Calculations on SiIN(CH3)2* → SiN(CH3)2* + I* on the Si/Ti-terminated C54-TiSi2(131) surface (lattice parameters a < b < c) with optB88-vdW//rev-vdW-DF2 (remark: not checked against measurements; a bond is so stretched that an adsorbate may be little more than its pieces) yield a reaction energy with each species adsorbed separately of -0.42 eV.
Calculations on a surface Hf atom (bonded to 5 O and N, and to S of the adsorbate; 1.2 Å below the adsorbate-free surface's top heavy atom) beside intact adsorbed EtSH on aminated (001) surface of monoclinic HfO2 with 3.8 bridging NH2 and 3.8 bridging OH groups per nm² (coverage 0.95 per nm²) with r²SCAN+rVV10 (remark: the surface is metastable, as it has a lower form) yield a minimum bond distance r_min(Hf–O) of 2.00 angstrom, a max. Hf-O bond distance of 2.23 angstrom, an internuclear distance of the hafnium-nitrogen bond of 2.21 angstrom and a d(Hf–S_ads) of 2.98 angstrom.
Calculations on the reaction MoO2(acac)* + H2 → MoHO(OH)(acac)* on β-Si3N4(0001) with 6.0 OH and 6.0 NH per nm², carrying the product of O-H* + MoO2(acac)2 → O-MoO2(acac)* + Hacac (1.50 nm² cell, gas at 10 Pa) with transition-state theory on rev-vdW-DF2//r²SCAN+rVV10 (remark: not checked against measurements; the product can fall back, so it assumes a further step that takes 1 s; the slab has a lower form; with estimated vibrations) yield a log10 of the site-normalized net reaction rate in s⁻¹ at 150 °C, with competing channels neglected of -17.5, a log10 of the site-normalized net reaction rate in s⁻¹ at 250 °C, with competing channels neglected of -16.3, a log10 of the site-normalized net reaction rate in s⁻¹ at 350 °C, with competing channels neglected of -15.6 and a log10 of the site-normalized net reaction rate in s⁻¹ at 450 °C, with competing channels neglected of -15.1.
With HSE, we obtain for a Ge dangling bond (backed by two Si and one Ge) with added H near the interface of SiO2 on relaxed Si0.75Ge0.25(001) (0.9 Å into the Si0.75Ge0.25 from interface 1) (remark: one site in one model; a lower structure may be missing; this method missed its lab check) a binding energy of H relative to a free H atom (positive if bound), charge state 0 before and after binding of 3.26 eV, a binding energy of H in the p-type limit (EF at the Si0.75Ge0.25 VBM, free-atom reference, positive if bound) of 3.26 eV, a BE w.r.t. free H atom (positive = bound, midgap EF in Si0.75Ge0.25) of 3.24 eV and a H binding energy Eb (free-atom reference, positive if bound, EF at the Si0.75Ge0.25 CBM) of 2.74 eV.
With PBEsol on r²SCAN+rVV10 geometries, we obtain for the 7-cation-layer free-standing (100) slab of NaCl-type MgO (Fm-3m) (3×3 cell, bare, doped with 1 Ca for Mg per 79 Å² cell, dopants in the second cation layer) (remark: the same calculation in r2SCAN+rVV10 missed its lab check) a segregation energy from the film's middle (negative if favorable) of -0.034 eV per Ca.
Calculations on the homogeneous gas-phase silylation step SiCl(CH3)3 + Si2H6 → CH3Si(CH3)2SiH3 + SiH3Cl with transition-state theory with Eckart tunneling on PW6B95-D3(BJ)//ωB97X-D3(BJ) (remark: not checked against measurements) yield a log10 of the bimolecular rate constant in cm³/(molecule·s) at 100 °C (high-pressure limit) of -49.5, a log10 of the bimolecular rate constant in cm³/(molecule·s) at 200 °C (high-pressure limit) of -42.2, a log10 of the bimolecular rate constant in cm³/(molecule·s) at 300 °C (high-pressure limit) of -37.4 and a log10 of the bimolecular rate constant in cm³/(molecule·s) at 400 °C (high-pressure limit) of -34.0.
Calculations on gaseous InMe2(tBu)⁺ (doublet, cation of: (tert-butyl)dimethylindium) with ωB97X-D3(BJ) yield a ZPVE of 5.228 eV.
Calculations on CHC on the Ni/Si-terminated (111) surface of NiSi with rev-vdW-DF2 yield a Bader net charge Q_ads of -2.06 e, a work function change upon adsorption at one adsorbate per 1.16 nm² of -0.09 eV and a highest harmonic vibrational frequency of the adsorbate of 3016 cm^-1.
Calculations on the gas-phase reaction of Mo(CO)5 with SiH2Cl2 giving the oxidative-addition product MoH(SiHCl2)(CO)5 with transition-state theory with Eckart tunneling on PBE0-D3(BJ)//ωB97X-D3(BJ) (ωB97X-V for some structures) (remark: the same calculation in ωB97M-V missed its lab check on rates; in ωB97M-V at 300 °C it's limited by collisions, so only an upper bound; overstated, as the saddle lies below the reactants; may be far slower at low pressure; another path may be far faster) yield a log10 of the bimolecular rate constant in cm³/(molecule·s) at 100 °C (high-pressure limit) of -9.6, a log10 of the bimolecular rate constant in cm³/(molecule·s) at 200 °C (high-pressure limit) of -9.5, a log10 of the bimolecular rate constant in cm³/(molecule·s) at 300 °C (high-pressure limit) of -9.6 and a log10 of the bimolecular rate constant in cm³/(molecule·s) at 400 °C (high-pressure limit) of -9.8.
With r²SCAN, we obtain for TiAl3-type Ga3Hf (r2SCAN structure) a ρλ along the a axis at constant λ of 14.5 ×10⁻¹⁶ Ω m², a ρ₀λ product along c (constant mean free path approximation) of 16.3 ×10⁻¹⁶ Ω m² and a resistivity × mean free path (constant MFP, based on direction-averaged conductivity) of 15.0 ×10⁻¹⁶ Ω m².
With r²SCAN+rVV10, we obtain for polar o-ZrO2 co-doped on the cation sublattice with Sc (6.25%) and Mo (3.12%) (stress-free, one quasi-random Zr29Sc2MoO64 cell) an effective CN of O of 3.3 and a mean bond length of oxygen atoms of 2.131 angstrom.
Calculations on an isolated pair of neutral Ag and Ir atoms (lowest electronic state found, classical scattering by the repulsive part of the potential, Ag striking Ir at rest, by laboratory energy) with scalar-relativistic r²SCAN (remark: not checked against measurements) yield a nuclear contribution to the stopping cross section at 156 eV of 380 eV Å², a nuclear contribution to the stopping cross section at 468 eV of 751 eV Å², a nuclear contribution to the stopping cross section at 1561 eV of 1470 eV Å² and a nuclear contribution to the stopping cross section at 4684 eV of 2510 eV Å².